Simulation summary

Formula  Case  Functional  Remark  net reaction energy with reactants and products at infinite separation [eV]
a-MoO<sub>3</sub> with 4.1 OH/nm² (Mo native oxide model)  reaction C4H10O3P* + H2 → BuPO3H2 + H* at a full inhibitor layer of butylphosphonic acid (bound by BuPO3H2 + OH* → PC4H10O3* + H2O; 3.4 per nm²), 1.46 nm² cell  r2SCAN+rVV10  this method missed its lab check on layers' densities and losses; one patch of a glass that a learned potential made; the reference surface relaxed to a lower form  2.05